1. cubic ordered CdTe0.25Se0.75 [No. 215], at 300 K: r²SCAN+rVV10 lattice thermal conductivity 3.8 W/(m K), isotopically pure lattice thermal conductivity 3.8 W/(m K), lattice thermal conductivity in 100 nm grains 2.1 W/(m K), lattice thermal diffusivity 2.8 mm²/s, isochoric heat capacity 1.34 MJ/(m³ K), heat capacity weighted anharmonic linewidth percent of frequency 2.9
2. Sr3GdRhO6 [R-3c], at 600 K: r2SCAN lattice thermal conductivity 2.6 W/(m K), isotopically pure lattice thermal conductivity 2.6 W/(m K), lattice thermal conductivity in 100 nm grains 2.2 W/(m K), lattice thermal diffusivity 0.94 mm²/s, isochoric heat capacity 2.75 MJ/(m³ K), heat capacity weighted anharmonic linewidth percent of frequency 4.2
3. Sr2GaSbSe5 [Cmc21], at 300 K: r²SCAN+rVV10 lattice thermal conductivity (a) 1.9 W/(m K), lattice thermal conductivity (b) 0.65 W/(m K), lattice thermal conductivity (c) 0.80 W/(m K)
4. BaIBr [Pnma], at 300 K: r²SCAN+rVV10 lattice thermal conductivity (a) 1.1 W/(m K), lattice thermal conductivity (b) 1.1 W/(m K), lattice thermal conductivity (c) 1.2 W/(m K)
5. Y4Al2O9 [P21/c], at 600 K: r2SCAN lattice thermal conductivity 1.6 W/(m K), isotopically pure lattice thermal conductivity 1.6 W/(m K), lattice thermal conductivity in 100 nm grains 1.5 W/(m K), lattice thermal diffusivity 0.58 mm²/s, isochoric heat capacity 2.80 MJ/(m³ K), heat capacity weighted anharmonic linewidth percent of frequency 6.5
6. orthorhombic RbBa2BiO5 [No. 71], at 300 K: r2SCAN lattice thermal conductivity 1.8 W/(m K), isotopically pure lattice thermal conductivity 1.8 W/(m K), lattice thermal conductivity in 100 nm grains 1.5 W/(m K), lattice thermal diffusivity 0.95 mm²/s, isochoric heat capacity 1.91 MJ/(m³ K), heat capacity weighted anharmonic linewidth percent of frequency 6.9
7. hexagonal CaAl12O19 [No. 186], at 300 K: r2SCAN lattice thermal conductivity (a) 3.6 W/(m K), lattice thermal conductivity (b) 3.6 W/(m K), lattice thermal conductivity (c) 2.3 W/(m K)
8. LiNdTi2O6 [Pmc21], at 300 K: r2SCAN lattice thermal conductivity (a) 4.4 W/(m K), lattice thermal conductivity (b) 4.3 W/(m K), lattice thermal conductivity (c) 4.3 W/(m K)
9. tetragonal SrZnCl4 [No. 88], at 300 K: r²SCAN+rVV10 lattice thermal conductivity (a) 1.6 W/(m K), lattice thermal conductivity (b) 1.6 W/(m K), lattice thermal conductivity (c) 1.3 W/(m K)
10. rhombohedral TlDyTe2 [No. 166], at 300 K: r²SCAN+rVV10 lattice thermal conductivity 1.3 W/(m K), isotopically pure lattice thermal conductivity 1.3 W/(m K), lattice thermal conductivity in 100 nm grains 1.0 W/(m K), lattice thermal diffusivity 1.1 mm²/s, isochoric heat capacity 1.20 MJ/(m³ K), heat capacity weighted anharmonic linewidth percent of frequency 3.2
11. orthorhombic MgCrO4 [No. 63], at 600 K: r2SCAN lattice thermal conductivity 4.5 W/(m K), isotopically pure lattice thermal conductivity 4.6 W/(m K), lattice thermal conductivity in 100 nm grains 3.9 W/(m K), lattice thermal diffusivity 1.5 mm²/s, isochoric heat capacity 3.06 MJ/(m³ K), heat capacity weighted anharmonic linewidth percent of frequency 3.5
12. L12 TiPd3 [No. 221], at 600 K: r2SCAN (remark: metallic, and in good metals electrons carry most of the heat; by r2SCAN, their part is 57 W/(m K) at 300 K; the lattice part leaves out scattering by electrons, so may be too high) lattice thermal conductivity 3.7 W/(m K), isotopically pure lattice thermal conductivity 3.8 W/(m K), lattice thermal conductivity in 100 nm grains 3.3 W/(m K), lattice thermal diffusivity 1.4 mm²/s, isochoric heat capacity 2.77 MJ/(m³ K), heat capacity weighted anharmonic linewidth percent of frequency 2.8
13. orthorhombic BaSc2S4 [No. 62], at 300 K: r2SCAN lattice thermal conductivity 3.4 W/(m K), isotopically pure lattice thermal conductivity 3.4 W/(m K), lattice thermal conductivity in 100 nm grains 2.4 W/(m K), lattice thermal diffusivity 2.0 mm²/s, isochoric heat capacity 1.66 MJ/(m³ K), heat capacity weighted anharmonic linewidth percent of frequency 1.5
14. tetragonal PdGaCrO6 [No. 102], at 600 K: r2SCAN lattice thermal conductivity (a) 7.1 W/(m K), lattice thermal conductivity (b) 7.1 W/(m K), lattice thermal conductivity (c) 9.3 W/(m K)
15. monoclinic YBiSe3 [No. 11], at 300 K: r²SCAN+rVV10 lattice thermal conductivity 1.7 W/(m K), isotopically pure lattice thermal conductivity 1.7 W/(m K), lattice thermal conductivity in 100 nm grains 1.2 W/(m K), lattice thermal diffusivity 1.3 mm²/s, isochoric heat capacity 1.34 MJ/(m³ K), heat capacity weighted anharmonic linewidth percent of frequency 2.3
16. tetragonal PrBi2O4Br [No. 123], at 300 K: r2SCAN lattice thermal conductivity 5.7 W/(m K), isotopically pure lattice thermal conductivity 5.8 W/(m K), lattice thermal conductivity in 100 nm grains 4.2 W/(m K), lattice thermal diffusivity 2.9 mm²/s, isochoric heat capacity 1.96 MJ/(m³ K), heat capacity weighted anharmonic linewidth percent of frequency 3.1